[GAM] chalcopyrite cadmium tin phosphide, Mo_{Sn}, 1 in 8: substitutional energy = 1.6 eV
[DFT-PBEsol] Sr3Ru4Sn4 in #121, V_{Ru}^{0}, 33-atom cell, from the pure elements: E_f = 0.8 eV
[HSEsol+SOC] BiSO in #139, (100)-oriented surface, 3.9 Å film: calculated energy band gap = 2.3 eV
[DFT-PBEsol] Sn2Si4CGe5 in #146: near-Fermi-level density of states (DOS, window half-width ≈ 0.4 eV) = 0.169 states/eV per atom
[DFT-r2SCAN] IrCo4Al5 in #65: near-Fermi-level density of states (DOS, window half-width ≈ 0.2 eV) = 0.400 states/eV per atom
[DFT-PBEsol] V2OF4 in P-1, neutral F vacancy (3-fold site), 28-atom cell (remark: doubtful: it relaxed to a cell whose proportions differ from the given one's by over 8%): total magnetization of the cell = 17 μ_B, maximum spin magnetic moment on a single atom = 1.633 μ_B
[AM05] barium oxide in #136: average volume per atom = 27 A^3/atom
[DFT-HSE06] BaAs2P in #12, (001)-oriented surface, 9.0 Å film: average nearest-neighbor distance = 2.567 Å, film thickness t from the outermost nuclear positions = 7.998 Å, shortest nearest-neighbor distance = 2.272 Å
[DFT-r2SCAN] MnNi3 in P63/mmc, (0001) surface, 6.1 Å film: surface formation energy = 2.1 J m-2
[HSEsol] In2GaAs2Sb in I-4m2, (100) surface, 10.7 Å film: ionization energy = 4.9 eV
[DFT-r2SCAN] MoPt in #51, (110)-oriented surface, 7.0 Å film: surface formation energy = 2.9 J m-2
[rMS-RPBEl] WPd12In3 in #123, V_{Pd}^{0} (site 3 of 5), 32-atom cell, from the pure elements (remark: doubtful: it includes the strain energy of another functional's geometry): E_f = 1.4 eV
[HSE06+D3(BJ)] AgCN4H4 in P-1, neutral H vacancy (site 4 of 4), 40-atom cell: calculated width of the largest electronic gap close to EF = 2.869 eV, calculated E_LUMO − E_HOMO = 2.869 eV, total magnetization of the cell = 1 μ_B
[HSE06+D3] silicon monoselenide in #36 (remark: doubtful): electron effective mass m* = 0.31 m_0
[DFT-r2SCAN] Cd2InSbO6 in #146: lattice parameter a = 5.561 Å, lattice constant c = 14.10 Å
[rev-vdW-DF2] NbMo3S2Se6 in #8, S_{Se}^{0} (site 2 of 6), 24-atom cell: near-Fermi-level density of states (DOS, window half-width ≈ 0.4 eV) = 0.337 states/eV per atom
[HISS+SOC] α-La2WO6, (010)-oriented surface, 8.8 Å film: calculated energy band gap = 5.3 eV
[OFR2] CoPdAu2In in #156, In_{Au}^{0} (11-fold site), 30-atom cell, from the pure elements (remark: doubtful: it includes the strain energy of another functional's geometry): E_f = -0.1 eV
[DFT-r2SCAN] ScPd7P2 in I4/mmm, Co substituting for Pd (10-fold site), 1 in 35: lattice parameter a = 3.954 Å, lattice constant c = 19.51 Å, average nearest-neighbor distance at the 10-coordinate dopant site = 2.605 Å, relative change in volume per atom = -0.797 %
[PET-OMat-S (machine-learned potential)] LaAl2C2 in #164, V_{La}^{0}, 30-atom cell, from the pure elements: E_f = 2.6 eV
[rev-vdW-DF2] Pt3Ni5GeSi3 in #6, V_{Pt}^{0} (10-fold site), 24-atom cell: near-Fermi-level density of states (DOS, window half-width ≈ 0.4 eV) = 0.277 states/eV per atom
[DFT-HSE06] Sn3As2Se6 in P-3: calculated width of the largest electronic gap close to EF = 0.344 eV, calculated E_LUMO − E_HOMO = 0.344 eV
[DFT-r2SCAN] YInSe2 in R-3m: lattice parameter a = 4.138 Å, lattice constant c = 23.16 Å
[PET-OMat-S+D3(BJ) (machine-learned potential)] AlB2PAs2 in #44, (100)-oriented surface, 5.3 Å film: surface formation energy = 1.3 J m-2